First-principles data

| Formula | Space group | Functional | Remark | Result |
|---|---|---|---|---|
| ordered Hg0.25Zn0.5Cd0.25S0.25Se0.75 | Cm | Stillinger-Weber (force field) | - | Voigt–Reuss–Hill shear modulus 28.47 GPa; polycrystalline Young's modulus (Hill) 74.32 GPa; highest phonon frequency at q = 0 for the cell used in the calculation 421.1 cm⁻¹; ΔH_mix relative to HgZn3SSe3 (Cm) and HgCd3SSe3 (Cm) 7.990 meV/atom; VRH Poisson's ratio 0.305; polycrystalline longitudinal sound velocity 4.100 km s⁻¹ |
| Ca3Zn2P4 | C2/m | r2SCAN | without LO-TO splitting | maximum zone-center phonon frequency (no LO-TO splitting) 425 cm⁻¹ |